According to DD-r2SCANH, C13H11Br2N2Sb (Cm) (-1% biaxial strain in the (001) plane) has a theoretical smallest direct gap of 4.248 eV.